Calculated properties

1. ordered Cs1.5Na0.5Te (space group #72): r²SCAN+rVV10 volume 47.2 Å³/atom
2. Ba6AgAu (space group R-3): r²SCAN mean Bader basin volume (Ba) 54.2 Å³, mean Bader basin volume (Ag) 57.0 Å³, mean Bader basin volume (Au) 56.9 Å³
3. YSc2MgO (space group #123): r²SCAN quadrupole coupling size (O) 0.511 MHz, highest NQR line (O) 0.153 MHz
4. RbAu2SbSe4 (space group #23): r²SCAN+rVV10 shifted to the HSE06 gap refractive index at long wavelengths 2.66, electronic permittivity 7.05, refractive index at 589 nm 3.15, birefringence at long wavelengths 0.315, birefringence at 589 nm 0.488, onset of direct absorption at 1 per μm 1.90 eV